amorphous InGaZnO4 cooled from the melt at 270 K/ps, O atom (neighbours Zn at 1.87 Å (which has 4 O), Zn at 1.94 Å (4 O), In at 2.03 Å (5 O)), defect-free, melt-quenched sample 3, broadened by 1 eV, energy scale aligned to the experimental peak of ZnO | LAK with a full core hole on r²SCAN geometries (remark: such values missed their lab check; a learned potential made the glass) | leading-edge position of the O K-edge XAS at σ_abs = 0.25 Mb 531.38 eV | centre of gravity of the oxygen K-edge X-ray absorption spectrum over 528–548 eV 538.38 eV | X-ray absorption peak energy E_p (O K edge, 1st of 3 peaks) 533.9 eV | O K-edge XAS peak position (peak 2 of 3) 536.1 eV | photon energy at the 3rd of 3 O K-edge absorption maxima 538.9 eV